Formula & System & Theory & Remark & Result \\
\hline
B-N bond breaking by OH⁻(aq) in SiBN modeled as a B(OH)$_2$-NHSiH$_3$ cluster & 3 additional explicit water molecules, 1 M etchant, associative mechanism & ωB97M-V/C-PCM//B3LYP-D4 & this method missed its lab check & Gibbs energy of the product complex relative to the separated reactants (25 °C) -17.4 kJ/mol \\
CsCl-type IrGa & r2SCAN-optimized geometry & r²SCAN & - & product ρλ of resistivity and mean free path (constant mean free path) 18.5 ×10⁻¹⁶ Ω m² \\
Cu (111), bare & trichloro(cyclopentadienyl)hafnium adsorbed on a full inhibitor layer of acetylacetone (enol) (bound by Hacac → C5H7O2* + ½ H2; 2.7 per nm²), less one molecule per cell,, 1.48 nm² of surface per supercell & r2SCAN+rVV10 & not checked against measurements; the inhibitors move aside, over an unknown barrier & molecular adsorption energy (negative if bound) -1.12 eV \\
Mn-doped (11$\bar{2}$3)[1$\bar{1}$00] symmetric tilt grain boundary in hcp Ru & substitutional at Ru site, 1.21 solute atoms/nm² & PBEsol + Landauer transport & the same calculation in r2SCAN missed its lab check on pure metals' clean boundaries; what a magnetic solute adds depends strongly on the functional; may not be converged & specific resistance added to the clean boundary's 0.001 fΩ m²; specific resistance 0.649 fΩ m²; mean electron reflection probability 52.9 %; Landauer conductance per area 0.8151 ×10¹⁵ S/m² \\
polar Pca2₁ phase of ZrO$_2$ with 6.25 cat.% Y and compensating vacancies on 1.56% of O sites & ε = +3% (biaxial), (001) film, Zr$_{30}$Y$_2$O$_{63}$ SQS supercell, uniform P reversal, oxygen moving across the cation planes via a Pbcm structure & PBEsol & the same calculation in r2SCAN+rVV10 missed its lab check; real films switch at far lower fields & intrinsic coercive field from the path's steepest slope (forward) 14.8 MV/cm; intrinsic coercive field from the path's steepest slope (backward) 14.0 MV/cm \\
Cu$_2$O(100) slab with 5.6 bridge-bonded OH per nm² (native Cu oxide model) & reaction O-[C4H12NSi]* + HfCl4 → O-HfCl3* + [C4H12NSi]Cl at a full inhibitor layer of bis(dimethylamino)dimethylsilane (bound by SiMe2(NMe2)2 + H* → SiC4H12N* + C2H7N; 1.4 per nm²), less one molecule per cell,, A = 1.43 nm², P = 10 Pa & transition-state theory on r2SCAN+rVV10 & not checked against measurements; with estimated vibrations & log10 of the prefactor of the reaction from the adsorbed state in s⁻¹ (250 °C) 13.1 \\
neutral loss of NSi$_2$H$_6$ on electron ionization of gaseous SnCl$_3$(NSi$_2$H$_6$) (products: SnCl$_3$⁺ + NSi$_2$H$_6$ + 2 e⁻) & - & B2GP-PLYP-D3(BJ)//ωB97X-D3(BJ) & not checked against measurements & thermochemical threshold energy at 0 K 12.13 eV \\
4-layer stack of BN in Ab Bc Ca Ac stacking & atomic planes listed from the bottom, A/B/C for anions and a/b/c for cations & optB86b-vdW & not checked against measurements & lattice constant (fixed at the lone layer's) 2.510 Å; interlayer binding energy (per interface) 25.25 meV/Å²; electrostatic potential step (vacuum above minus below) 289.5 mV; out-of-plane 2D polarization (positive upward) 2.563 pC/m \\